{"formula": "ZrGe", "sg": "Pnma", "case": "(210) facet", "xc": "BEEF-vdW, on RPBE's structures", "BEEF-vdW hydrogen adsorption energy E_ads [eV]": -0.01}
{"formula": "chalcopyrite AuInTe2", "case": "(101) facet, slab: large", "xc": "BEEF-vdW, on RPBE's structures", "remark": "relaxed again to a volume 9% larger than its try's", "BEEF-vdW hydrogen adsorption energy E_ads [eV]": 0.72, "BEEF-vdW sulfur adsorption energy E_ads [eV]": 0.29, "BEEF-vdW adsorption energy of H relative to that of S [eV]": 0.43}